Computed values

NO* on Ru/Si-terminated RuSi(110) (CsCl-type), 0.97 nm² of surface per periodic cell | r²SCAN+rVV10//rev-vdW-DF2 (remark: not checked against measurements) | E$_{ads}$ per adsorbate at 12.3 nm⁻² (average, negative = bound): -1.27 eV
adlayer of cod on Si-terminated PtSi(011) (axes b < a < c), 1.58 nm² cell, cod: 1,5-cyclooctadiene | optB88-vdW//rev-vdW-DF2 (remark: not checked against measurements; a forced packing, past saturation) | E$_{ads}$ per adsorbate at 3.8 nm⁻² (average, negative = bound): -1.15 eV
(110) facet of CoAl, Al/Co-terminated, with adsorbed PF$_3$, 0.91 nm² of surface per periodic cell | RPBE//rev-vdW-DF2 (remark: not checked against measurements; at best metastable in rev-vdW-DF2; a forced packing, past saturation) | E$_{ads}$ per adsorbate at 7.7 nm⁻² (average, negative = bound): 0.84 eV
adlayer of NH$_3$ on the Si termination of MnP-type RhSi(011) in the b < a < c setting, 1.58 nm² of surface per periodic cell | optB88-vdW//rev-vdW-DF2 (remark: not checked against measurements) | E$_{ads}$ per adsorbate at 0.6 nm⁻² (average, negative = bound): -1.14 eV | E$_{ads}$ per adsorbate at 2.5 nm⁻² (average, negative = bound): -0.97 eV | E$_{ads}$ per adsorbate at 3.8 nm⁻² (average, negative = bound): -0.79 eV
Si-terminated Mo$_3$Si(110) with an adlayer of NO, 1.35 nm² of surface per periodic cell | rev-vdW-DF2 (remark: not checked against measurements; at best metastable in rev-vdW-DF2; a forced packing, past saturation) | E$_{ads}$ per adsorbate at 17.7 nm⁻² (average, negative = bound): -1.14 eV
(110) facet of IrAl, Al/Ir-terminated, with adsorbed PF$_3$, 1.02 nm² of surface per periodic cell | optB88-vdW//rev-vdW-DF2 (remark: not checked against measurements; a forced packing, past saturation) | E$_{ads}$ per adsorbate at 6.8 nm⁻² (average, negative = bound): -0.88 eV | E$_{ads}$ per adsorbate at 7.8 nm⁻² (average, negative = bound): -0.13 eV
an adlayer of N(CH3)3 on Ni(111), 0.85 nm² cell | r²SCAN+rVV10//rev-vdW-DF2 (remark: not checked against measurements) | E$_{ads}$ per adsorbate at 1.2 nm⁻² (average, negative = bound): -1.29 eV | E$_{ads}$ per adsorbate at 2.4 nm⁻² (average, negative = bound): -1.04 eV
Al-terminated Al$_3$Ti(110) with an adlayer of N(CH$_3$)$_3$, 1.4 nm² of surface per periodic cell | RPBE//rev-vdW-DF2 (remark: not checked against measurements) | E$_{ads}$ per adsorbate at 0.7 nm⁻² (average, negative = bound): -0.27 eV | E$_{ads}$ per adsorbate at 1.4 nm⁻² (average, negative = bound): -0.19 eV | E$_{ads}$ per adsorbate at 2.1 nm⁻² (average, negative = bound): -0.11 eV
(110) facet of RhAl, Al/Rh-terminated, with adsorbed PF$_3$, 1.01 nm² of surface per periodic cell | r²SCAN+rVV10//rev-vdW-DF2 (remark: not checked against measurements; a forced packing, past saturation) | E$_{ads}$ per adsorbate at 6.9 nm⁻² (average, negative = bound): -1.16 eV | E$_{ads}$ per adsorbate at 7.9 nm⁻² (average, negative = bound): -0.30 eV
Si-terminated CoSi$_2$(111) with an adlayer of CO, 1.12 nm² of surface per periodic cell | RPBE//rev-vdW-DF2 (remark: not checked against measurements) | E$_{ads}$ per adsorbate at 0.9 nm⁻² (average, negative = bound): -1.16 eV | E$_{ads}$ per adsorbate at 3.6 nm⁻² (average, negative = bound): -0.97 eV | E$_{ads}$ per adsorbate at 5.4 nm⁻² (average, negative = bound): -0.81 eV | E$_{ads}$ per adsorbate at 8.1 nm⁻² (average, negative = bound): -0.52 eV | E$_{ads}$ per adsorbate at 9.9 nm⁻² (average, negative = bound): -0.37 eV | E$_{ads}$ per adsorbate at 11.7 nm⁻² (average, negative = bound): -0.26 eV
an adlayer of AlCl on Rh(211), 1.07 nm² cell | rev-vdW-DF2 (remark: not checked against measurements) | E$_{ads}$ per adsorbate at 0.9 nm⁻² (average, negative = bound): -4.04 eV | E$_{ads}$ per adsorbate at 2.8 nm⁻² (average, negative = bound): -4.03 eV | E$_{ads}$ per adsorbate at 4.7 nm⁻² (average, negative = bound): -3.94 eV | E$_{ads}$ per adsorbate at 7.5 nm⁻² (average, negative = bound): -3.83 eV | E$_{ads}$ per adsorbate at 9.4 nm⁻² (average, negative = bound): -3.73 eV | E$_{ads}$ per adsorbate at 11.2 nm⁻² (average, negative = bound): -3.45 eV
CH$_3$ adsorbate layer on the Si termination of C49-TiSi$_2$(021) (axis convention a < c < b), 1.36 nm² of surface per periodic cell | optB88-vdW//rev-vdW-DF2 (remark: not checked against measurements; the surface itself rearranges; at best metastable in rev-vdW-DF2; may be far too high, as forms that rebuild the surface were set aside) | E$_{ads}$ per adsorbate at 9.6 nm⁻² (average, negative = bound): -2.14 eV | E$_{ads}$ per adsorbate at 11.1 nm⁻² (average, negative = bound): -1.94 eV | E$_{ads}$ per adsorbate at 11.8 nm⁻² (average, negative = bound): -1.71 eV
NO adlayer on the Al-terminated γ-TiAl(110) surface, 1.37 nm² of surface per periodic cell | rev-vdW-DF2 (remark: not checked against measurements) | E$_{ads}$ per adsorbate at 0.7 nm⁻² (average, negative = bound): -3.87 eV | E$_{ads}$ per adsorbate at 2.9 nm⁻² (average, negative = bound): -3.64 eV
W(110) slab with an AlCl adsorbate layer, 1.14 nm² of surface per periodic cell | RPBE//rev-vdW-DF2 (remark: not checked against measurements) | E$_{ads}$ per adsorbate at 0.9 nm⁻² (average, negative = bound): -2.52 eV | E$_{ads}$ per adsorbate at 7.0 nm⁻² (average, negative = bound): -2.55 eV | E$_{ads}$ per adsorbate at 8.8 nm⁻² (average, negative = bound): -2.48 eV | E$_{ads}$ per adsorbate at 10.5 nm⁻² (average, negative = bound): -2.34 eV | E$_{ads}$ per adsorbate at 12.3 nm⁻² (average, negative = bound): -1.86 eV
Al-terminated Al$_3$Ta(110) with an adlayer of AlF, 1.4 nm² of surface per periodic cell | rev-vdW-DF2 (remark: not checked against measurements; lies above a mixture of thinner and denser layers in rev-vdW-DF2) | E$_{ads}$ per adsorbate at 2.2 nm⁻² (average, negative = bound): -1.66 eV | E$_{ads}$ per adsorbate at 4.3 nm⁻² (average, negative = bound): -1.73 eV
Si-terminated NbSi$_2$(10-12) with an adlayer of NO, 1.53 nm² of surface per periodic cell | RPBE//rev-vdW-DF2 (remark: not checked against measurements; the surface itself rearranges) | E$_{ads}$ per adsorbate at 3.9 nm⁻² (average, negative = bound): -1.70 eV | E$_{ads}$ per adsorbate at 5.2 nm⁻² (average, negative = bound): -1.66 eV
an adlayer of cod on Al-terminated θ-CuAl2(001), 1.83 nm² cell, cod: 1,5-cyclooctadiene | optB88-vdW//rev-vdW-DF2 (remark: not checked against measurements; the surface itself rearranges; a forced packing, past saturation) | E$_{ads}$ per adsorbate at 3.8 nm⁻² (average, negative = bound): -0.85 eV
adsorbed layer of ethylbenzene (PhEt) molecules on the (0001) face of Ru, 1.02 nm² cell, PhEt: ethylbenzene | RPBE//rev-vdW-DF2 (remark: not checked against measurements; a forced packing, past saturation) | E$_{ads}$ per adsorbate at 3.9 nm⁻² (average, negative = bound): 1.32 eV
an adlayer of AlCl on Al/Sc-terminated Al3Sc(111), 1.16 nm² cell | RPBE//rev-vdW-DF2 (remark: not checked against measurements; lies above a mixture of thinner and denser layers in rev-vdW-DF2) | E$_{ads}$ per adsorbate at 8.6 nm⁻² (average, negative = bound): -1.45 eV
CO overlayer on ScSi(010) (mixed Sc/Si termination, c < a < b), 1.16 nm² of surface per periodic cell | r²SCAN+rVV10//rev-vdW-DF2 (remark: not checked against measurements; the surface itself rearranges; at best metastable in rev-vdW-DF2; the program warned about an electronic state; may be far too high, as forms that rebuild the surface were set aside) | E$_{ads}$ per adsorbate at 14.6 nm⁻² (average, negative = bound): -0.90 eV
adlayer of tmeda on Ni-terminated δ-Ni2Si(100) (axes b < a < c), 1.05 nm² cell, tmeda: tetramethylethylenediamine | RPBE//rev-vdW-DF2 (remark: not checked against measurements) | E$_{ads}$ per adsorbate at 1.0 nm⁻² (average, negative = bound): -0.77 eV | E$_{ads}$ per adsorbate at 1.9 nm⁻² (average, negative = bound): -0.06 eV | E$_{ads}$ per adsorbate at 2.9 nm⁻² (average, negative = bound): 0.45 eV
NO adsorbate layer on the Si termination of TiSi(210) (axis convention b < c < a), 0.97 nm² of surface per periodic cell | optB88-vdW//rev-vdW-DF2 (remark: not checked against measurements) | E$_{ads}$ per adsorbate at 1.0 nm⁻² (average, negative = bound): -3.24 eV | E$_{ads}$ per adsorbate at 2.1 nm⁻² (average, negative = bound): -3.27 eV | E$_{ads}$ per adsorbate at 4.1 nm⁻² (average, negative = bound): -3.21 eV | E$_{ads}$ per adsorbate at 7.2 nm⁻² (average, negative = bound): -2.64 eV
Mo(110) slab with an AlF adsorbate layer, 1.12 nm² of surface per periodic cell | RPBE//rev-vdW-DF2 (remark: not checked against measurements; lies above a mixture of thinner and denser layers in rev-vdW-DF2) | E$_{ads}$ per adsorbate at 3.6 nm⁻² (average, negative = bound): -2.52 eV | E$_{ads}$ per adsorbate at 5.3 nm⁻² (average, negative = bound): -2.50 eV | E$_{ads}$ per adsorbate at 8.9 nm⁻² (average, negative = bound): -2.53 eV | E$_{ads}$ per adsorbate at 11.6 nm⁻² (average, negative = bound): -2.43 eV | E$_{ads}$ per adsorbate at 12.5 nm⁻² (average, negative = bound): -2.38 eV
adlayer of chd on Ir(111), 1.03 nm² cell, chd: 1,3-cyclohexadiene | RPBE//rev-vdW-DF2 (remark: not checked against measurements; at best metastable in rev-vdW-DF2; a forced packing, past saturation) | E$_{ads}$ per adsorbate at 3.9 nm⁻² (average, negative = bound): 0.46 eV
an adlayer of CH3 on N/Ti-terminated TiN(100), 1.07 nm² cell | r²SCAN+rVV10//rev-vdW-DF2 (remark: not checked against measurements) | E$_{ads}$ per adsorbate at 9.3 nm⁻² (average, negative = bound): -1.47 eV | E$_{ads}$ per adsorbate at 10.2 nm⁻² (average, negative = bound): -1.30 eV
CO(ads) on tetragonal MoSi$_2$(112), Si termination, 1.24 nm² of surface per periodic cell | r²SCAN+rVV10//rev-vdW-DF2 (remark: not checked against measurements; the surface itself rearranges; at best metastable in rev-vdW-DF2) | E$_{ads}$ per adsorbate at 11.3 nm⁻² (average, negative = bound): -0.62 eV | E$_{ads}$ per adsorbate at 14.5 nm⁻² (average, negative = bound): -0.42 eV
adlayer of iPr-dad on Co/Si-terminated CoSi(100), 1.56 nm² cell, iPr-dad: 1,4-diisopropyl-1,4-diazabutadiene | optB88-vdW//rev-vdW-DF2 (remark: not checked against measurements; a forced packing, past saturation) | E$_{ads}$ per adsorbate at 3.2 nm⁻² (average, negative = bound): -0.66 eV
an adlayer of C2H4 on Si-terminated IrSi(011) (axes b < a < c), 1.57 nm² cell | rev-vdW-DF2 (remark: not checked against measurements; lies above a mixture of thinner and denser layers in rev-vdW-DF2) | E$_{ads}$ per adsorbate at 1.9 nm⁻² (average, negative = bound): -1.21 eV | E$_{ads}$ per adsorbate at 2.5 nm⁻² (average, negative = bound): -1.23 eV | E$_{ads}$ per adsorbate at 3.8 nm⁻² (average, negative = bound): -1.25 eV
an adlayer of NH3 on Pt(111), 1.29 nm² cell | optB88-vdW//rev-vdW-DF2 | E$_{ads}$ per adsorbate at 0.8 nm⁻² (average, negative = bound): -1.17 eV | E$_{ads}$ per adsorbate at 3.1 nm⁻² (average, negative = bound): -0.91 eV | E$_{ads}$ per adsorbate at 4.7 nm⁻² (average, negative = bound): -0.71 eV
Al-terminated RuAl(100) with an adlayer of NH$_3$, 1.07 nm² of surface per periodic cell | rev-vdW-DF2 (remark: not checked against measurements) | E$_{ads}$ per adsorbate at 0.9 nm⁻² (average, negative = bound): -0.91 eV | E$_{ads}$ per adsorbate at 3.7 nm⁻² (average, negative = bound): -0.82 eV
CO(ads) on tetragonal WSi$_2$(112), Si termination, 1.24 nm² of surface per periodic cell | rev-vdW-DF2 (remark: not checked against measurements; the surface itself rearranges; at best metastable in rev-vdW-DF2; lies above a mixture of thinner and denser layers in rev-vdW-DF2) | E$_{ads}$ per adsorbate at 9.6 nm⁻² (average, negative = bound): -0.67 eV
CH$_3$ adsorbate layer on the Si termination of HfSi(210) (axis convention b < c < a), 1.07 nm² of surface per periodic cell | rev-vdW-DF2 (remark: not checked against measurements; the surface itself rearranges; at best metastable in rev-vdW-DF2; a forced packing, past saturation) | E$_{ads}$ per adsorbate at 12.2 nm⁻² (average, negative = bound): -1.45 eV